Simulation summary

At the r²SCAN level, oxygen vacancy with 2 incorporated hydrogen atoms near the interface of amorphous Al$_2$O$_3$ on amorphous InGa$_3$Zn$_2$O$_8$ (1.2 Å into the a-Al$_2$O$_3$ from interface 1) (remark: one site in one model; one charge is only metastable; includes a wider rearrangement of the stack; the same calculation in HSE06 missed its lab check) shows a defect level (+2/+1) above E$_V$ of a-InGa$_3$Zn$_2$O$_8$ of 3.69 eV and a defect level (+2/0) above E$_V$ of a-InGa$_3$Zn$_2$O$_8$ of 2.74 eV.
At the HISS level, N on O's site in monoclinic HfO2 in P21/c (on the O site with 3 Hf neighbours at a mean 2.08 Å, net spin 0 μB at charge +1 and 1 μB at charge 0) (remark: one charge is never the lowest (negative U); a lower electronic state was found; one vibration describes it poorly; from an extrapolated curve; such values missed their lab check) shows a HR factor, q = 0, starting at the q = +1 geometry of 120.